DFT results

r2SCAN run on amorphous oxide with a metal composition of In:Ga:Zn = 2:1:2, O atom (bonded to 2 In and 1 Zn; 2.91 Å from the defect) at interstitial H (charge -1; as H on metal; nearest metals Zn at 1.7 Å, Zn at 1.7 Å, In at 2.7 Å, In at 3.2 Å and Zn at 3.4 Å) (remark: not checked against measurements; a learned potential made the glass; usually not the lowest form at this charge; without the cell's charged background, about 0.2 eV higher per unit of positive charge; with the core hole its sign may differ) finished: O 1s binding energy shift in the initial-state approximation, relative to the O mean in the pristine film = -0.52 eV, initial-state contribution to the O 1s binding energy shift, referenced to the same atom with no defect present = -0.27 eV
r2SCAN molecular dynamics run on Si(100)-(2×1), with one Cl on each dimer atom, one impact of a neutral 15 eV Ar atom, incident along the normal, aimed at a point 0.1 Å from the highest atom, which is Cl, on a line that passes 0.10 Å from Cl 1.9 Å above the top and 0.67 Å from Si at the top, slab at 0 K, depths below the host's highest atom, negative above it (remark: one trajectory, not a mean) finished: change in potential energy ΔU at t = 103.6 fs = 9.99 eV, change in potential energy ΔU at t = 145.6 fs = 10.28 eV, change in potential energy ΔU at t = 187.6 fs = 8.45 eV, change in potential energy ΔU at t = 355.6 fs = 5.93 eV
ωB97X-D3(BJ) (ωB97X-V for some structures) run on the gas-phase ligand exchange MoF6 + AlI3 → MoF5I + AlFI2 finished: entropy of the singlet transition state for step 2 of 2 relative to the separated reactants at 298 K and 1 bar = -152.6 J/(mol K), ZPE correction to the TS enthalpy relative to the isolated reactants (singlet surface, step 2 of 2) = 1.6 kJ mol⁻¹
r2SCAN+rVV10 run on β-Si3N4(0001) with 6.0 NH2 and 6.0 NH per nm², reaction N-H* + Si(nPr)(OMe)3 → N-Si(nPr)(OMe)2* + MeOH (first ligand exchange), 1.50 nm² cell (remark: not checked against measurements) finished: precursor-state adsorption energy before reaction (negative = bound) = -0.77 eV, reaction energy after desorption of the gaseous product, relative to the separated reactants = -0.03 eV, energy change from the separated reactants to the separated products, at the energetically preferred site found = -0.12 eV, energy of the adsorbed products relative to the separated reactants, before desorption = -0.53 eV, energy of desorption of the gaseous product = 0.50 eV
rev-vdW-DF2//r2SCAN+rVV10 run on Mo(110) carrying one adatom, reaction Mo(CO)3* + CO(g) → Mo(CO)4* at the added Mo atom (originally bonded to 4 Mo), surface area of 1.75 nm² per cell (remark: not checked against measurements; a state may be metastable; a structure isn't fully relaxed) finished: ligand-uptake reaction energy = -1.50 eV
B2GP-PLYP-D3(BJ)//ωB97X-D3(BJ) run on gas-phase EI fragmentation pathway OsH₂ + e⁻ → OsH + H⁺ + 2e⁻ (remark: not checked against measurements) finished: 0 K thermochemical threshold energy = 16.30 eV
r2SCAN+rVV10 run on AlN(0001), with NH2 on three in four of the top Al atoms and NH3 on the rest, etch step *Al + *NH2 + HF(g) + NH3(g) → *Al-F + NH3(g) + NH3(g) (HF turning NH2 into NH3, with NH3 as the proton's relay), 1.00 nm² cell (remark: not checked against measurements; includes a rearrangement after desorption; the polar slab has an unscreened field) finished: combined desorption energy of the two volatile products = -1.89 eV
r2SCAN run on w-ZnO:Mg with Mg at 50% of cation sites, (0001) film, equibiaxial strain +2%, one SQS realization, cell contents Zn₂₄Mg₂₄O₄₈ (remark: not checked against measurements) finished: a-axis length = 3.319 Å, c lattice parameter = 5.019 Å
transition-state theory on ωB97M-V//r2SCAN+rVV10 run on amorphous MoO₃ with 4.1 OH/nm² (model of the native oxide on Mo), bis(acetylacetonato)dioxomolybdenum adsorbed, 1.46 nm² periodic slab, gas held at 10 Pa (remark: not checked against measurements; one patch of a glass that a learned potential made) finished: lg θ_eq for molecular adsorption at 250 °C, with no reactions considered = -0.6
r2SCAN run on Si₃Ge in the P-4m2 structure with 4.17% As occupancy of the Si sublattice (1.5×10²¹ cm⁻³), ordered alloy, periodic array of neutral dopants, site beside 2 Si and 2 Ge, at the undoped r2SCAN lattice, site symmetry mm2, no spin-orbit coupling (remark: not checked against measurements; another form is close in energy, and other methods may prefer it) finished: band velocity at the Fermi surface normalized to the undoped band's (corrected for the dopant array's band folding) = 0.96, spectral weight of the unfolded band at the Fermi surface = 90 %, As contribution to the band at the Fermi level = 7.3 %, fraction of the band on the replaced host atom prior to doping, at the Fermi surface = 3.0 %
RPBE//r2SCAN+rVV10 run on otherwise clean (2×1)-Si(001) with a lone Ge atom right below the active site, reaction H* + H* → H2(g) (recombinative desorption) at neighbouring atoms of two dimers in one row (Si-H and Si-H), A = 2.36 nm² per surface cell (remark: not checked against measurements; a bare dimer is flat rather than buckled in some state; includes a rearrangement after desorption) finished: energy of desorption of the gaseous product = -0.56 eV
ωB97M-V//r2SCAN+rVV10 run on amorphous Al₂O₃ surface bearing 7.2 OH groups per nm², reaction OH* + ethanedithiol → C2H5S2* + H2O (ethanedithiol = 1,2-ethanedithiol), A = 1.11 nm² per cell (remark: r2SCAN+rVV10 missed its lab check on barriers; one patch of a glass that a learned potential made; the slab has a lower form) finished: activation energy E_a referenced to the adsorbed state = 0.58 eV, ΔE‡ relative to the separated reactants = -0.40 eV
harmonic transition-state theory on rev-vdW-DF2 run on *Al(C₂H₅)₂ → *Al(C₂H₅) + *C₂H₅ on the Al-terminated (100) facet of RuAl (remark: this method missed its lab check on barriers) finished: decadic logarithm of the forward rate coefficient in s⁻¹ at 200 °C = 7.5, decadic logarithm of the forward rate coefficient in s⁻¹ at 300 °C = 8.4, decadic logarithm of the forward rate coefficient in s⁻¹ at 400 °C = 9.0, log10 of the backward rate constant in site⁻¹ s⁻¹ at 300 °C and unit coverages = 9.9
r2SCAN+rVV10 run on CF₃ on an otherwise clean Ru(0001) surface, 0.99 intact molecules per nm² finished: E_def(surface) = 0.07 eV, adsorbate preparation energy = 0.66 eV, interaction energy between the distorted adsorbate and distorted surface = -3.12 eV, non-local dispersion part of the adsorption energy = -0.29 eV, adsorption-induced change in zero-point energy = 0.00 eV, highest normal-mode wavenumber of the adsorbate in the harmonic approximation = 1123 cm^-1
binary-encounter-Bethe (BEB) theory on Hartree-Fock orbitals with an ωB97M-V threshold run on gaseous SnMe, name: methyltin (remark: not checked against measurements) finished: k_iz (Maxwellian, T_e = 2 eV) = 1.4e-15 m³/s, k_iz (Maxwellian, T_e = 3 eV) = 6.1e-15 m³/s, k_iz (Maxwellian, T_e = 5 eV) = 2.4e-14 m³/s, k_iz (Maxwellian, T_e = 10 eV) = 8.6e-14 m³/s
r2SCAN run on amorphous oxide with a metal composition of In:Ga:Zn = 1:1:2, O atom (neighbours Ga at 1.87 Å (which has 3 O), Zn at 1.95 Å (4 O), Zn at 2.07 Å (4 O), In at 2.31 Å (6 O); 3.16 Å from the defect) at an O vacancy (charge +1; the missing O was bonded to 1 Ga and 2 Zn; nearest metals Ga at 1.8 Å, Zn at 2.0 Å, Zn at 2.4 Å, Zn at 3.5 Å and Zn at 3.7 Å) (remark: a learned potential made the glass; this form is never the stable one in HSE06) finished: integrated s spin density within the atom's PAW sphere = 0.005 electrons, p component of the local spin magnetization in the PAW sphere = 0.051 electrons